Calculated properties

Compound  Symmetry  Case  Theory  Result
monoclinic C3HgN6Sn2  #12  -  WC  theoretical band gap 1.44 eV
monoclinic HfMo4O16Zr  #6  +0.8% biaxial strain in the (001) plane  PET-OMAD-S (machine-learned potential)  mean atomic volume 18.1 Å3/atom